DFT results

crystal	space group	case	method	volume per atom [Å³/atom]
Hg₃Zn₅S₆Te₂	P3m1, No. 156	-1% [0001] uniaxial strain	hybrid DFT (HSE06)	24
MnPt₂	C2/m, No. 12	-	SevenNet-0 (machine-learned potential)	15